DFT results

formula	symmetry	case	functional	remark	result
hexagonal Ti2MoAlC2	P63mc	-	GGA-PBEsol	-	lowest optical-branch frequency at the BZ center (negative for an imaginary mode) 73.32 cm^-1; 300 K lattice-scattering resistivity in the basal plane 30.55 μΩ·cm; ρph(300 K) along c 65.70 μΩ·cm; electron-phonon coupling constant λ 0.289; electron mean free path λ (300 K) 5.872 nm
PtCuSbS2	Cmc21	-	PET-OMat-S (machine-learned potential)	without LO-TO splitting	highest Γ-point phonon frequency 325 cm^-1
rhombohedral BeCd3S2Se2	R3m	-	optB86b-vdW	-	average volume per atom 24.2 Å³ per atom
trigonal CsSbTeO6	P312	-	r²SCAN	-	average volume per atom 18.2 Å³ per atom
orthorhombic MoRuAu	Fmm2	-	GGA-PBEsol	-	average volume per atom 15.4 Å³ per atom
tetragonal MnZn2CoSe4	P-42m	+1.5% strain along the [001] axis, no transverse cell relaxation	r²SCAN	-	theoretical band gap 0.52 eV
monoclinic Mg4BiSbN6	Cm	-	GGA-PBEsol	-	lowest optical-branch frequency at the BZ center (negative for an imaginary mode) 110.4 cm^-1
tetragonal Zr2VC3	P4/mmm	-	OFR2	-	N(E) within ~0.4 eV of EF 0.394 states/eV per atom
Pb2CdI6	P-31m	at 1.5 GPa	r2SCAN+rVV10	-	theoretical band gap 2.29 eV
monoclinic ordered Si0.5Ge0.375Sn0.125	Cm	-3% isotropic strain within the (001) plane	GFN1-xTB (tight binding)	-	average volume per atom 23.5 Å³ per atom
monoclinic Pd4AuIn	C2/m	at a pressure of 3 GPa	TM	-	average volume per atom 15.5 Å³ per atom
In4N3As	Pmm2	-	HSE12s	-	theoretical band gap 0.00 eV
InAlP2	Pmn21	-	r²SCAN	-	average volume per atom 23.0 Å³ per atom
cubic Zr6RhSn	Pm-3	-	LDA	-	average volume per atom 19.8 Å³ per atom
rhombohedral CdAl4As4S	R3m	-	LDA	-	theoretical minimum direct band gap 1.377 eV
orthorhombic CoPdCu	Imm2	-	WC	-	magnetic moment 0.70 μ_B/atom